Simulation summary

Fe3CoPtNi (P3m1), -2.25% biaxial strain in the (0001) plane, other dimensions held
functional: DFT-LDA
net spin moment: 1.34 μ_B/atom